Calculated properties

formula; system; method; remark; result
GaN(0001) with three NH2 and one NH3 per four top-layer Ga atoms, one on each; etch step *Ga + *NH2 + HF(g) + HF(g) → *Ga-F + HF(g) + NH3(g) (HF turning NH2 into NH3, with a second HF as the proton's relay), 1.05 nm² cell; r²SCAN+rVV10; "the polar slab has an unscreened field; the saddle covers only a later part of the step"; "zero-point energy (ZPE) contribution to the barrier height, relative to the path's starting point 0.04 eV; ΔZPE‡ (separated reactants → TS) 0.28 eV"
non-crystalline In-Zn oxide of metal composition In:Zn = 2:1; "O atom (bonded to 4 In; 2.79 Å from the defect) at an O vacancy holding two H (charge +2; as one H on metal and a hydroxyl; the missing O was bonded to 4 In; nearest metals In at 2.1 Å, In at 2.3 Å, In at 2.3 Å, In at 2.7 Å and Zn at 3.7 Å)"; r2SCAN; "not checked against measurements; a learned potential made the glass; without the cell's charged background, about 0.2 eV higher per unit of positive charge; with the core hole its sign may differ"; "initial-state O 1s core-level binding energy shift relative to the O average in the defect-free film -0.14 eV; ΔEB(O 1s, initial state) with respect to the same site in the defect-free cell 0.09 eV"